## Rh4Si3As (space group Pm)
DFT-r2SCAN results
ΔEf: -0.78 eV atom⁻¹

## LiSr3SbO6 (space group R-3c)
r²SCAN+rVV10 results
ΔEf: -2.68 eV atom⁻¹

## Zr5TaC6 (space group C2/m)
DFT-r2SCAN results
ΔEf: -0.98 eV atom⁻¹

## Ag2Cu2TiS4 (space group I-42m)
r²SCAN+rVV10 results
ΔEf: -0.66 eV atom⁻¹